Computed values

* ScInO3 (P-3m1): PBE formation enthalpy -2.39 eV per atom